Computed values

crystal, case, method, remark, result
oxygen vacancy (V_O) in the vicinity of the SiO₂/Ge(001) interface, "0.4 Å into the Ge from interface 2, Ge coordination 2", HSE06, one site in one model; one charge is only metastable; this method missed its lab check, "trap energy ET − EV for the 0/-2 transition, with respect to the a-SiO₂ valence band 4.91 eV; energy from the 0/-2 transition level up to the amorphous SiO₂ CBM 2.56 eV"
aqueous [Ti(C₂H₅O₇P₂)(OH)(H₂O)₃]⁻ ion, "octahedral, doublet, ligand bound by 2 phosphoryl O, protonated at alcohol O and phosphoryl O; ligand, in any protonation state: 1-hydroxyethane-1,1-diphosphonate", B3LYP-D4/C-PCM with no outer waters, -, O-H bond distance (most positive H) 0.971 Å; ZPE 484.0 kJ mol⁻¹; coordination number of Ti 6
sinoite (disilicon dinitride oxide), "Bi on the Si site, most stable geometry for each charge state", HSE06, the supercell may bias an open shell's anisotropy; not checked against measurements, "change in defect formation energy at -1.5% volumetric strain under hydrostatic deformation, charge state 0 175 meV; change in defect formation energy at +1.5% volumetric strain under hydrostatic deformation, charge state 0 -194 meV; formation energy at -2% (001) biaxial strain relative to the unstrained crystal, q = 0 402 meV; formation energy at +2% (001) biaxial strain relative to the unstrained crystal, q = 0 -554 meV; change in defect formation energy at -1% strain under uniaxial stress along [100], charge state 0 135 meV; change in defect formation energy at +1% strain under uniaxial stress along [100], charge state 0 -147 meV"
diffusion of the interstitial F along the Σ5 (210)[001] symmetric tilt grain boundary in fluorite NiSi2, -, r²SCAN, not checked against measurements; some host atoms leave their sites in the lowest form, energy change on moving the defect from bulk NiSi₂ to the boundary (negative if energetically favourable) -2.13 eV